Computed values

With r2SCAN+SOC, we obtain for the neutral Al vacancy (next to 6 Al and 6 Cu) in Ag2Cu2Al3 (R3m, no. 160) (28-atom cell) a density of states within about 0.4 eV of the Fermi level of 0.291 states/eV per atom.
With r2SCAN+SOC, we obtain for the (11-20) surface of Ta3TiC4 (R-3m) (4.7 Å film) a density of states within about 0.2 eV of the Fermi level of 0.503 states/eV per atom.
With HSE06, we obtain for Cs substituting for Ba in BaCdP2O7 (P-1) (1 in 4) a calculated widest gap near the Fermi level of 5.033 eV, a calculated gap between filled and empty levels of 0.107 eV, a net spin moment of the cell of 1 μB and a largest spin moment on one atom of 0.254 μB.
With r2SCAN50, we obtain for a neutral interstitial H atom in RaSr2F6 (I4/mmm, no. 139) (36-atom cell) a calculated widest gap near the Fermi level of 8.258 eV, a calculated gap between filled and empty levels of 8.258 eV, a net spin moment of the cell of 1 μB and a largest spin moment on one atom of 0.864 μB.
Calculations on Zn substituting for Na in KNaOsCl6 (P312) (1 in 6) with r2SCAN yield a net spin moment of the cell of 11 μB and a largest spin moment on one atom of 1.335 μB.
With r2SCAN, we obtain for InAl2Sb3 (Cc) a formation energy of -0.3 eV per atom.
Calculations on a (10-11) slab of CoNi2Al2 (about 9 Å thick (on the ordered crystal's own axes), with Si for the outermost Al) with PBEsol+DMFT yield a largest lasting moment of a d shell in the paramagnet of 0.402 μB, a largest instantaneous moment of a d shell of 1.385 μB and a mass enhancement of the quasiparticles of 1.778.
With PET-OMat-S (machine-learned potential), we obtain for an ultrathin sheet of Hf2VSnS8 (P2/m, no. 10) (1 layer) (remark: doubtful: it includes the strain energy of another functional's geometry) a formation energy of -1.0 eV per atom.
With r2SCAN, we obtain for MgZn2SSe2 (Imm2, no. 44) a lattice constant a of 3.994 Å, a lattice constant b of 4.013 Å and a lattice constant c of 17.02 Å.
Calculations on an ultrathin sheet of HfSnSSe3 (Pm, no. 6) (1 layer) with r2SCAN+D3(BJ) yield a cleavage energy of 0.3 J/m².
Calculations on Sn3PtS3Se5 (P3m1, no. 156) with AK13 yield a calculated widest gap near the Fermi level of 0.895 eV and a calculated gap between filled and empty levels of 0.895 eV.
Calculations on Zn at a substitutional site in body-centered cubic vanadium (1 in 32) with r2SCAN+D3(BJ)-ATM yield a density of states within about 0.4 eV of the Fermi level of 1.442 states/eV per atom.
With r2SCAN, we obtain for Zn replacing Cu in Ba2Pd6CuP (R-3m, no. 166) (1 in 4) a lattice constant a of 6.828 Å, a lattice constant c of 15.36 Å, a mean distance from the doped site to its 6 nearest neighbours of 2.485 Å and a change in volume per atom of 0.399 %.
With r2SCAN, we obtain for the (11-20) surface of Ca4N2ClI (R-3m) (7.4 Å film) a surface energy of 0.8 J/m².
Calculations on neutral antisite In on the Mg sublattice in MgIn2GeO6 (R3, no. 146) (40-atom cell, from the pure elements) with LDA (remark: doubtful: it includes the strain energy of another functional's geometry) yield a formation energy of 3.9 eV.
Calculations on Sc2Mo2Cr7Co (Pm) (far pair) with r2SCAN yield a density of states within about 0.4 eV of the Fermi level of 0.982 states/eV per atom and an interaction energy of the pair (negative for attraction) of -0.120 eV.
With HSE06, we obtain for an ultrathin sheet of Zr4S7Se an electron affinity of 5.1 eV.
With HISS, we obtain for Zr4TaN4(001) (I4/m, no. 87) (4.6 Å film) a work function of 2.8 eV.
Calculations on ScCo6Ge6(10-11) (P6/mmm, no. 191) (7.5 Å film) with PBEsol yield a density of states within about 0.2 eV of the Fermi level of 0.842 states/eV per atom.
Calculations on Ca2ScSbO6 (Fm-3m, no. 225) with PET-MAD-S 1.6 (machine-learned potential) yield a volume of 13 Å³ per atom.
Calculations on FeRuPd2Ni4B4 (Amm2) with LDA (remark: doubtful: it includes the strain energy of another functional's geometry) yield a formation energy of -0.1 eV per atom.
Calculations on Zn3In2Ge3N8 (Pm, no. 6) with r2SCAN yield a lattice constant a of 5.754 Å, a lattice constant b of 3.235 Å and a lattice constant c of 10.69 Å.
Calculations on BeGeSb2(110) (I-42d, no. 122) (4.1 Å film) with PET-OMat-S (machine-learned potential) yield a surface energy of 0.6 J/m².
With PBEsol, we obtain for S substituting for P in AlP (P42/mnm) (1 in 32) (remark: doubtful) a substitution energy of 0.1 eV.
With r2SCAN, we obtain for Y replacing Ca (next to 6 Ca and 8 Pd) in Ca3LaPd4 (P4/mmm, no. 123) (1 in 12) a substitution energy of -0.6 eV.
Calculations on Ca3Mg3In2Ga(10-10) (P-62m, no. 189) (13.7 Å film) with HSE12 (remark: doubtful) yield a density of states within about 0.2 eV of the Fermi level of 0.399 states/eV per atom.
Calculations on the neutral Ge vacancy (site 3 of 6) in Ge3Si (R3m, no. 160) (72-atom cell, Ge-rich) with PBEsol (remark: doubtful) yield a formation energy of 2.4 eV.
With r2SCAN, we obtain for BaRu2Ge2(100) (Fddd, no. 70) (11.0 Å film) a work function of 3.7 eV.
Calculations on CrB-type yttrium monosilicide(001) (22.8 Å film) with r2SCAN yield a mean distance to the nearest neighbour of 2.711 Å, a distance between the film's outermost nuclei of 21.23 Å and a shortest distance between two atoms of 2.397 Å.
With HSE12s, we obtain for TiW3N4(100) (Imm2, no. 44) (7.1 Å film) a density of states within about 0.2 eV of the Fermi level of 0.289 states/eV per atom.
With HSE12s, we obtain for polonium(311) (Pm-3m, no. 221) (11.9 Å film) a work function of 4.8 eV.
Calculations on thallium astatide(001) (Fm-3m, no. 225) (3.5 Å film) with PBEsol yield a calculated smallest direct gap of 1.993 eV.